Computed values

formula	symmetry	functional	remark	ΔEf [eV per atom]
Ta3NbW2Co2	Pmm2, orthorhombic	r²SCAN+rVV10	doubtful: a missing or small moment may come from starting with too little spin, or none	-0.01
CdTiP2O8	C2/m, monoclinic	MACE-MPA-0 (machine-learned potential)	-	-2.46
Co5Al4Pb	P4/mmm	DFT-LDA	-	-0.37
CaTiF6	R-3m, rhombohedral	DFT (PBEsol)	-	-3.55
Ga3Al3N4P2	P3m1, trigonal	r2SCAN meta-GGA	-	-0.76
MoCo4Cu	I422, tetragonal	PET-OMat-S (machine-learned potential)	-	0.51
Sc3HfAg4	P4/mmm	r²SCAN+SOC	-	-0.18
BaMg2Hg3O6	C2/m, monoclinic	r2SCAN meta-GGA	-	-1.66